When Y at an Ta site in a-Ta2N (mean over sites) is calculated with r2SCAN meta-GGA (remark: a learned potential made the glass), the Bader charge of Y is 1.58 e, the Bader volume of Y is 13.0 Å³, the magnetic moment of Y is 0.0 μB and the distance from Y to its nearest atom is 2.26 Å.

When SiH4 adsorbed on AlN(10-10), with one F on each top Al and one H on each top N (coverage 1.08 per nm², intact) is calculated with rev-vdW-DF2//r2SCAN+rVV10 (remark: not checked against measurements), the adsorption energy (negative if bound) is -0.27 eV.

We ran r2SCAN + Kubo-Greenwood on PBEsol geometries on structurally amorphous PtSi (melt-quenched, atoms at rest) (remark: this method missed its lab check on glasses; a learned potential made the glass) and found that its residual resistivity is 213 μΩ cm.

We ran B2GP-PLYP-D3(BJ)//ωB97X-D3(BJ) on gaseous MnMe (name: methylmanganese) (remark: not checked against measurements; a ground state's spin is unsure) and found that its adiabatic ionization energy is 6.59 eV, its vertical electron affinity is 0.76 eV and its adiabatic electron affinity is 0.80 eV.

We ran CCSD(T)//ωB97X-D3(BJ) on the polar dissociation of an isolated SiF2BrI molecule to SiF2Br⁺ and I⁻ by electron impact (remark: not checked against measurements) and found that its thermochemical threshold energy at 0 K is 8.63 eV.

When a freestanding HfO2 membrane with (101) faces and 8 cation layers, derived from the polar oIII polymorph (Pca2_1) (polar axis c, 1×2 cell, with 1 × (F⁻ added on the positive face and O replaced by F on the negative face) per 73 Å² cell) is calculated with r2SCAN+rVV10 (remark: not checked against measurements; includes the effect of the field from its faces' net charge), the excess energy per surface area (mean of both faces, relative to the crystal and free HF and H2O at 0 K) is 1.811 J/m², the energy relative to the bulk monoclinic (P21/c) phase and free HF and H2O at 0 K is 559.2 meV per cation and the energy change from the bare film (per pair of charges put on the faces, taking up HF and giving off H2O, negative if favorable) is -5.072 eV.

When gaseous Si(SH)3⁺ (singlet, cation of: tris(sulfanyl)silicon) is calculated with ωB97X-D3(BJ), the zero-point energy is 0.845 eV, the lowest harmonic wavenumber is 134 cm-1 and the highest harmonic wavenumber is 2715 cm-1.

We ran r2SCAN+rVV10 on the reaction RuO4 → RuO3* + O* at a full inhibitor layer of HCOOH (bound by HCOOH → CHO2* + ½ H2; 7.6 per nm²), less one molecule per cell, on clean Ru(0001) surface (1.57 nm² cell) (remark: its electronic state is in doubt; the inhibitors move aside, over an unknown barrier) and found that its Bader charge of the reacting O atom at the transition state is -0.92 e.